isolated Co atom on defective free-standing ML InSe (one V_Se, upper face)
functional: r²SCAN+rVV10
remark: this method missed its lab check
E<sub>sheet</sub> + E<sub>free</sub> atom − E<sub>sheet</sub>+atom at the most stable site: 4.21 eV
E<sub>TS</sub> (through-sheet penetration, free atom = 0): -2.26 eV
formation energy at the most stable site, referenced to bulk Co: 0.68 eV
energy of the penetration transition state referenced to bulk Co: 2.64 eV

La-doped HfO2/SiO2 on Si(001), O atom (bonded to 2 Si at 1.64 to 1.70 Å with an angle of 128°; 3.2 Å from the defect's centre; 1.4 Å into the amorphous SiO2 from the Si/SiO2 interface at the channel's upper face) at a Si dangling bond (backed by three Si) (charge -1; 0.4 Å into the Si from the Si/SiO2 interface at the channel's upper face) in a stack
functional: PBEsol ΔSCF on HSE06 geometries
remark: atoms' shifts narrowly missed their lab check; one small model of the interface
ΔBE of O 1s (reference: mean line inside the a-SiO<sub>2</sub> on top of the channel, defect absent): -1.24 eV
initial-state part of the O 1s shift (relative to the mean line inside the amorphous SiO2 on the channel's upper face without the defect): -0.38 eV
final-state (screening) part of the O 1s shift (relative to the mean line inside the amorphous SiO2 on the channel's upper face without the defect): -0.86 eV

HfSiO4 [I41/amd], vacancy of O, net spin 0 μB at charge +2 and 1 μB at charge +1
functional: HSE06 + one-dimensional multiphonon theory
remark: one charge is never the lowest (negative U); one vibration describes it poorly; other routes probably dominate; depends on where the coupling is taken; such values missed their lab check badly, and real capture can be far faster
σ<sub>n</sub> (direct multiphonon, 300 K, q = +2): 9.6e-20 cm²
σ<sub>n</sub> (direct multiphonon, 150 K, q = +2): 1.3e-19 cm²
σ<sub>n</sub> (direct multiphonon, 450 K, q = +2): 1.5e-19 cm²
electron capture coefficient C<sub>n</sub> at room temperature by direct multiphonon capture, initial charge state +2: 4.5e-13 cm³/s
activation energy of the electron capture cross-section near 300 K, charge state +2: 0.01 eV
hole-capture cross section of the +1 charge state at room temperature, direct multiphonon process: 1.5e-23 cm²

gaseous Sn(OH), name: hydroxotin
functional: binary-encounter-Bethe (BEB) theory on Hartree-Fock orbitals with an ωB97M-V threshold
remark: not checked against measurements
⟨σ<sub>ion</sub> v⟩ for Maxwellian electrons at kT_e = 2 eV: 9.6e-16 m³/s
⟨σ<sub>ion</sub> v⟩ for Maxwellian electrons at kT_e = 3 eV: 4.3e-15 m³/s
⟨σ<sub>ion</sub> v⟩ for Maxwellian electrons at kT_e = 5 eV: 1.7e-14 m³/s
⟨σ<sub>ion</sub> v⟩ for Maxwellian electrons at kT_e = 10 eV: 6.1e-14 m³/s

InP (F-43m) with Mg on 6.25% of the In sites (1.2×10²¹ cm⁻³), periodic array of neutral dopants, at the undoped r2SCAN+rVV10 lattice, no spin-orbit coupling
functional: HSE06 on r²SCAN geometries
remark: this method missed its lab check
shift of the absorption edge to higher energy: 0.607 eV
hole effective mass from the plasma frequency: 0.548 m₀
unscreened plasma energy ħω_p: 1.76 eV

a 3-atom Rh cluster on Cu(111), lowest form found, unreacted with the surface
functional: RPBE
remark: the same calculation in r2SCAN+rVV10 missed its lab check
−E<sub>form</sub> per atom of the adsorbed cluster, relative to isolated adatoms (positive = stable): 0.70 eV
adatom detachment energy (one atom, final state an isolated adatom): 1.19 eV
energy per metal atom referenced to the bulk phase of the metal: 1.31 eV
per-atom atomization energy of the supported cluster, to free atoms and the bare surface: 3.68 eV

H adsorbed on Al-terminated Al<sub>3</sub>Ta(110), lowest-energy site at a coverage of 1.4 H/nm²
functional: r²SCAN+rVV10 on rescaled rev-vdW-DF2 geometries
remark: the same calculation in rev-vdW-DF2 missed its lab check on pure metals
E<sub>ads</sub>(H) vs. ½ H<sub>2</sub>(g) (exothermic if < 0): 0.02 eV

gaseous YF⁻, doublet, anion of: yttrium monofluoride
functional: ωB97X-D3(BJ)
remark: more diffuse functions might bind the anion more
energy of zero-point vibrations: 0.030 eV
harmonic frequency ω<sub>e</sub>: 486 1/cm